DFT results

GGA-PBEsol run on matlockite-type ClFSr, under uniaxial strain of +3% in the [100] direction, other dimensions fixed finished: mean distance to the nearest neighbour = 2.672 Å, shortest distance from Cl to its first shell of neighbours = 3.073 Å, longest distance from Cl to its first shell of neighbours = 3.553 Å